Calculated properties

DFT-r2SCAN run on Bi3 Ni1 Pt1 (P2_1/m, monoclinic) finished: density of states within about 0.4 eV of the Fermi level = 0.502 states/eV per atom
DFT-r2SCAN run on ordered Ba2.5Ca0.5Mg2 (101) surface (P4/mmm, tetragonal), 4.2 Å film finished: mean distance to the nearest neighbour = 3.544 Å, distance between the film's outermost nuclei = 3.734 Å, shortest distance between two atoms = 3.118 Å
DFT-HSE06 run on Co2 Pd1 Pt1 (P4/mmm, tetragonal) finished: calculated band gap = 0.00 eV
DFT-HSE06 run on Al1 Cu1 Ir1 Ni1, slab model of the (110) surface, about 8 Å thick finished: work function = 4.85 eV
PET-OMat-S (machine-learned potential) run on calcium triphosphide (CaP3) (C2/m, monoclinic) finished: energy of formation = -0.64 eV per atom
r2SCAN+rVV10 run on Hf1 S6 Se2 Sn3 (P3m1, trigonal), neutral Sn_i center, 36-atom cell (remark: doubtful: the moment doesn't fit the electron count, so bands are partly filled on this k-mesh) finished: net spin moment of the cell = 0.584 μB, largest spin moment on one atom = 0.041 μB
WC run on Ag1 In9 Ni5 (P31m, trigonal), neutral V_In center (next to 1 Ag, 6 In and 5 Ni), 30-atom cell finished: density of states within about 0.4 eV of the Fermi level = 0.370 states/eV per atom
DFT-r2SCAN run on F2 O6 P2 Zr1, H_F center in a sheet, 1 in 6 finished: calculated widest gap near the Fermi level = 4.885 eV, calculated gap between filled and empty levels = 4.885 eV
DFT-r2SCAN run on Ag1 In2 Sn1 Sr1 (100) surface (I4mm, tetragonal), 4.6 Å film finished: calculated band gap = 0.00 eV
optB88-vdW run on Cu2 Ir1 Mg4, slab model of the (0001) surface, about 14 Å thick (on the ordered crystal's own axes), with Cd for the outermost Mg finished: density of states within about 0.2 eV of the Fermi level = 0.523 states/eV per atom
DFT-HSE06 run on B2 Ba1 Rh2 (101) surface (I4/mmm, tetragonal), 7.3 Å film (remark: doubtful: it includes the strain energy of another functional's geometry) finished: surface energy = 1.44 J/m²
DFT-HSE06 run on BaRhPtIn2 (P4/nmm), neutral Pt vacancy, 30-atom cell finished: density of states within about 0.4 eV of the Fermi level = 0.412 states/eV per atom